DFT results

With revPBE, we obtain for ZrTiN₂ [No. 123] (remark: doubtful: it includes the strain energy of another functional's geometry) an E_f of -1.50 eV atom⁻¹.
Calculations on Sr₂CaOsO₆ [No. 225] with MACE-MPA-0 (machine-learned potential) yield an E_f of -2.38 eV atom⁻¹.